Computed values

In_i point defect near the interface of a-HfO$_2$ on a-In$_3$GaZn$_2$O$_8$, 1.0 Å into the amorphous HfO2 from interface 1, bonded to 4 O at charge +3, bonded to 1 In + 3 O at charge +1 | TASK (remark: one site in one model; includes a wider rearrangement of the stack; not converged with the cell's size; the same calculation in HSE06 missed its lab check) | transition level above valence band of amorphous In3GaZn2O8 (+3/+1): 0.88 eV